Calculated properties

VPt3 (space group Pm-3m), (311) surface, 4.7 Å film / PBEsol / work function: 5.07 eV